Computed values

Compound, Symmetry, System, Functional, Remark, Surface energy [J/m2], observed
MgCdTe2, P3m1, "(11-20) surface, 9.2 Å film", DFT (r2SCAN), -, 0.3, -
CsCl-type TiZn, -, "(110) surface plane, film 13.2 angstroms in thickness", SCAN, doubtful: it includes the strain energy of another functional's geometry, 2.1, -
Al2 Co1 Ni1, P4/mmm, "(110) surface plane, film 8.0 angstroms in thickness", DFT-PBE, doubtful: it includes the strain energy of another functional's geometry, 1.7, -
Ga2 K1 Zn2, P4/nmm, "(100) surface plane, film 4.4 angstroms in thickness", DFT-PBE, -, 0.4, -
H1 P1 Sr2, P3m1, "(11-20) surface plane, film 8.8 angstroms in thickness", DFT-PBE, doubtful: it includes the strain energy of another functional's geometry, 0.6, -
vacancy-ordered double perovskite Cs2TeCl6, -, "(111) surface plane, film 6.2 angstroms in thickness", DFT (r2SCAN), doubtful: it includes the strain energy of another functional's geometry, 0.1, -
TiNb3C2N2, P-6m2, "(11-20) surface, 6.1 Å film", DFT-PBE, -, 2.8, -
GaAl2PAs2, P3m1, "(11-20) surface, 7.9 Å film", DFT-PBE, doubtful: it includes the strain energy of another functional's geometry, 0.7, -
rutile TiO2, P42/mnm, "(100) surface, 11.5 Å film", RPBE, doubtful: it includes the strain energy of another functional's geometry, 0.4, "TiO2 (rutile, P42/mnm): mean surface energy 2.2 J/m² (surface enthalpy)"
As1 Ga2 In1 P2, Cm, "(010) surface plane, film 8.0 angstroms in thickness", DFT (LDA), doubtful: it includes the strain energy of another functional's geometry, 0.8, -
Ba1 O2 Sr1, P4/mmm, "(110) surface plane, film 8.2 angstroms in thickness", SevenNet-l3i5 (machine-learned potential), -, 0.4, -
orthorhombic PtSi, Pnma, "(001) surface plane, film 5.9 angstroms in thickness", PET-OMat-S (machine-learned potential), -, 1.2, -
Mg1 O5 Zn4, C2/m, "(100) surface plane, film 13.0 angstroms in thickness", DFT-PBEsol, -, 2.0, -
Al1 As1, -, "(110) surface plane, film 10.1 angstroms in thickness", PET-MAD-S 1.6+D3(BJ) (machine-learned potential), -, 1.0, -
MgLiBi, F-43m, "(110) surface, 6.9 Å film", DFT (r2SCAN), doubtful: the reference from which the result counts may be unsound, 0.4, -
Fe2RhCo, P4/mmm, "(110) surface, 4.1 Å film", PW91, doubtful: it includes the strain energy of another functional's geometry, 2.2, -
Ta, Im-3m, "(111) surface, 4.7 Å film", PET-OMAD-S (machine-learned potential), -, 3.0, "Ta (bcc, Im-3m): mean surface energy 2.9 J/m² (value for 0 K)"
TaRe2, I4/mmm, "(110) surface, 11.1 Å film", PET-MAD-S 1.6 (machine-learned potential), -, 2.8, -
Ag2 Li1, P-3m1, "(0001) surface plane, film 6.8 angstroms in thickness", PET-OMAD-S (machine-learned potential), -, 0.7, -
Cd1 S1 Se1 Zn1, P3m1, "(11-20) surface plane, film 4.1 angstroms in thickness", DFT (LDA), doubtful: it includes the strain energy of another functional's geometry, 0.3, -
Pd1 S1 Se1, Pca2_1, "(010) surface plane, film 5.7 angstroms in thickness", DFT-PBEsol, -, 0.9, -
hexagonal LaCl3, P6_3/m, "(0001) surface plane, film 6.5 angstroms in thickness", r2SCAN+D4, doubtful: it includes the strain energy of another functional's geometry, 0.5, -
Cu1 Sc1 Si1, P-62m, "(10-10) surface plane, film 21.9 angstroms in thickness", DFT (r2SCAN), doubtful: it includes the strain energy of another functional's geometry, 1.9, -
SnGeTe2, C2/m, "(11-20) surface, 6.5 Å film", DFT (LDA), doubtful: it includes the strain energy of another functional's geometry, 0.6, -